At the HSE06 hybrid DFT level, monoclinic ZrO2 (P21/c) with uncompensated O vacancies on 4.69% of O sites (Zr32O61 periodic cell, no epitaxial constraint, relaxed lattice) (remark: not checked against measurements) shows a calculated E_gap (counting any defect levels) of 1.50 eV. According to DFT-LDA, orthorhombic antipolar Hf0.5Zr0.5O2 (space group No. 61, Pbca) containing chromium on 6.25% of its cation sites and charge-balancing oxygen vacancies on 1.56% of its O sites (stress-free, Hf15Zr15Cr2O63 SQS supercell, one configuration) (remark: not checked against measurements) has a calculated E_gap (counting any defect levels) of 1.60 eV. According to HSE06 on r²SCAN+rVV10 geometries, polar orthorhombic (Pca21) HfO2 with Ba on 3.12% of the cation sites and compensating vacancies on 1.56% of the O sites ((001) film at 0% biaxial strain, one quasi-random Hf31BaO63 cell, lowest unconstrained path found for polarization reversal in 32 formula units) has a calculated E_gap (at the transition state) of 5.54 eV. According to HSE06 on r²SCAN+rVV10 geometries, wz-GaN with a cation-site Y concentration of 33.3% ((0001) thin film, in-plane biaxial strain +1%, one Ga32Y16N48 quasirandom supercell, homogeneous ferroelectric switching along the path through the planar h-BN-like configuration) has a calculated E_gap (at the transition state) of 2.54 eV.